First-principles data

WC run on La3Cd2 (I4/mmm) finished: density of states within about 0.4 eV of the Fermi energy = 1.074 states/eV per atom
hybrid DFT (HSE06) run on MoRu (Pm-3m) finished: density of states within about 0.2 eV of the Fermi energy = 0.747 states/eV per atom, spin polarisation of the electronic states near the Fermi level = 32.44 %, maximum atom-resolved spin moment = 0.759 μB
r2SCAN+SOC run on Rh2As (Fm-3m) finished: density of states within about 0.2 eV of the Fermi energy = 0.347 states/eV per atom, average Fermi velocity = 8.010 10⁵ m/s, intraband plasma frequency ω_p (isotropic average) = 6.254 eV, orientation-averaged ρλ product = 10.42 10⁻¹⁶ Ω m²
DFT (LDA) run on Mo2WH3 (Cmcm) finished: density of states within about 0.4 eV of the Fermi energy = 0.438 states/eV per atom, ΔH_mix relative to WH (P63/mmc) and MoH (P63/mmc) = -1.579 meV atom⁻¹
r2SCAN+D4 run on BaMg5P4 (P-3m1), +2.25% uniaxial deformation along [1-100], cell otherwise fixed finished: average high-frequency dielectric constant = 7.684, orientationally averaged refractive index in the long-wavelength limit = 2.772
optPBE-vdW run on Li2Hg2TeSe (C2/m) (remark: doubtful: the gap is so narrow that the bands may be inverted) finished: effective mass of electrons = 0.21 m_e
mBEEF run on cesium hexafluorostannate (P-3m1) finished: average volume per atom = 20.1 A^3/atom
DFT (PBEsol) run on KNa2H3F6 (C2/m) finished: Hill shear modulus = 9.02 GPa, E_Hill = 24.50 GPa, maximum phonon frequency at Γ (simulation cell) = 1649 1/cm, ΔH_mix relative to KHF2 (R-3m) and NaHF2 (R-3m) = 5.817 meV atom⁻¹, Poisson's ratio (Hill) = 0.358, v_L (polycrystal) = 4.428 km s⁻¹
LDA+U run on beta1-Mg3Nd finished: total magnetic moment per atom = 1.01 Bohr magnetons per atom
optB88-vdW run on Co2ZnSn (Fm-3m) finished: calculated E_g = 0.00 eV
PBE0-1/3 run on MgPb3SnS5 (R3m), uniaxial [0001] strain of -2.4% finished: average volume per atom = 24.0 A^3/atom
DFT (PBEsol) run on In3PAsN (Imm2) (remark: without LO-TO splitting) finished: highest-frequency Γ mode without LO–TO splitting = 398 1/cm